First-principles data

At the DFT-r2SCAN level, the Co(Ge) defect in zinc blende GeSi (ordered host, defect in charge state -1) (remark: rough, as its electronic state depends on the k-points; rough, as its distortion may be an artifact of one k-point) shows an on-site force constant of Co (softest direction) of 12.6 eV/Å², an on-site force constant of Co (intermediate direction) of 13.3 eV/Å² and an on-site force constant of Co (stiffest direction) of 20.1 eV/Å².
At the DFT-r2SCAN level, Co on Al's site in wurtzite AlN [P63mc] (neutral, 4 unpaired electrons) shows an on-site force constant of Co (softest direction) of 11.6 eV/Å², an on-site force constant of Co (intermediate direction) of 13.1 eV/Å² and an on-site force constant of Co (stiffest direction) of 19.9 eV/Å².